When FeCoNi [#156] (-3% strain applied along the [0001] axis) is calculated with DFT-PBEsol, the lattice constant a is 2.478 Å, the lattice constant c is 5.914 Å, the density is 9.160 g/cm³, the mean distance to the nearest neighbour is 2.432 Å, the shortest distance from Ni to its first shell of neighbours is 2.429 Å and the longest distance from Ni to its first shell of neighbours is 2.478 Å.
When Sr2TlAsI2 [#187] ((0001) biaxial strain, ε = +0.75%) is calculated with DFT-PBE, the lattice constant a is 4.601 Å, the lattice constant c is 12.92 Å, the density is 4.968 g/cm³, the mean distance to the nearest neighbour is 3.354 Å, the shortest distance from Sr to its first shell of neighbours is 3.162 Å and the longest distance from Sr to its first shell of neighbours is 3.575 Å.
When Ba3SrZr2O8 [Amm2] is calculated with DFT (r2SCAN), the lattice constant a is 5.911 Å, the lattice constant b is 5.910 Å, the lattice constant c is 13.30 Å, the density is 5.790 g/cm³, the mean distance to the nearest neighbour is 2.235 Å and the shortest distance from Ba to its first shell of neighbours is 2.552 Å.
We ran DFT-PBE on chromium nitride (CrN) [#139] (-2.4% strain applied along the [110] axis) and found that its lattice constant a is 2.904 Å, its lattice constant c is 4.131 Å, its density is 6.293 g/cm³, its mean distance to the nearest neighbour is 2.023 Å, its shortest distance from Cr to its first shell of neighbours is 2.023 Å and its longest distance from Cr to its first shell of neighbours is 2.084 Å. When unstrained CrN (cubic, Fm-3m) is measured, the density is 6.14 g/cm³ (theoretical).
We ran DFT (r2SCAN) on BaAl4 [#139] (pressurized to 4 GPa) and found that its lattice constant a is 4.458 Å, its lattice constant c is 11.12 Å, its density is 3.686 g/cm³, its mean distance to the nearest neighbour is 2.804 Å, its shortest distance from Ba to its first shell of neighbours is 3.417 Å and its longest distance from Ba to its first shell of neighbours is 3.563 Å. In experiments on BaAl4 (tetragonal, I4/mmm) at ambient pressure, a = 4.539, c = 11.17 Å. In experiments on BaAl4 (I4/mmm) at ambient pressure, the density is 3.54 g/cm³ (X-ray density).
We ran PBE+U on MnCoFe4O8 [#216] and found that its lattice constant a is 8.571 Å.
We ran PBE+D3(BJ) on InGa3Te4 [P3m1] (+1.6% biaxial strain in the (0001) plane) and found that its lattice constant a is 4.199 Å, its lattice constant c is 16.55 Å, its density is 5.483 g/cm³, its mean distance to the nearest neighbour is 2.638 Å, its shortest distance from In to its first shell of neighbours is 2.612 Å and its longest distance from In to its first shell of neighbours is 2.825 Å.
When Ta2Nb2MoC5 [#44] is calculated with DFT-PBE, the lattice constant a is 3.152 Å, the lattice constant b is 4.457 Å, the lattice constant c is 15.78 Å, the density is 10.54 g/cm³ and the mean distance to the nearest neighbour is 2.220 Å.
We ran DFT-PBEsol on TiMoRu6 [#187] ((11-20) biaxial strain, ε = -1.6%) and found that its lattice constant a is 5.407 Å, its lattice constant c is 4.219 Å, its density is 11.48 g/cm³, its mean distance to the nearest neighbour is 2.622 Å, its shortest distance from Ti to its first shell of neighbours is 2.611 Å and its longest distance from Ti to its first shell of neighbours is 2.771 Å.
When hafnium diselenide (HfSe2) [#137] (pressurized to 2 GPa) is calculated with DFT-PBE, the lattice constant a is 4.579 Å, the lattice constant c is 6.683 Å, the density is 7.975 g/cm³, the mean distance to the nearest neighbour is 2.661 Å, the shortest distance from Hf to its first shell of neighbours is 2.661 Å and the longest distance from Hf to its first shell of neighbours is 2.661 Å. Measurements on HfSe2 (P-3m1) at ambient pressure find a density of 7.46 g/cm³.
We ran PBE+U on Li6CuCrF12 [#148] and found that its lattice constant a is 8.563 Å and its lattice constant c is 10.08 Å.
We ran PBE+U on RbFeGe3O8 [#5] and found that its lattice constant a is 9.340 Å, its lattice constant b is 14.19 Å, its lattice constant c is 7.676 Å and its β of the conventional cell is 115.9 °.